Simulation summary

With DFT-PBE, we obtain for CO2 (0001) in P3121 (4.6 Å slab) an E_vac − E_CBM of 3.93 eV.
With SCAN, we obtain for Na3As-type Na3Sb (0001) (4.8 Å slab) an E_vac − E_CBM of 1.89 eV. Experiment gives Na3Sb (hexagonal, P63/mmc) an electron affinity of 2.5 eV (n-type).
With DFT-r2SCAN, we obtain for a (100)-cut slab of Cu3In2AlO6 (≈14-Å-thick layer, indices in the ordered crystal's lattice basis) an E_vac − E_CBM of 5.45 eV.
Calculations on the (110) surface of chalcopyrite AgInS2 in I-42d (8.4 Å film) with DFT-PBE yield an E_vac − E_CBM of 4.64 eV.